Simulation summary

- the reaction Al(CH3CH(CH2)CH3)(hfac)* → Al(hfac)* + CH3CH(CH2)CH3* on Al/Cu-terminated θ-CuAl2(101), hfac: hexafluoroacetylacetonate: harmonic transition-state theory on r2SCAN+rVV10//rev-vdW-DF2 (remark: the same calculation in rev-vdW-DF2 missed its lab check on barriers) log10 of the forward rate constant in s⁻¹ at 200 °C 4.9, log10 of the forward rate constant in s⁻¹ at 300 °C 6.3, log10 of the forward rate constant in s⁻¹ at 400 °C 7.3, log10 of the reverse reaction rate per site in s⁻¹ at unit coverages and 300 °C 9.0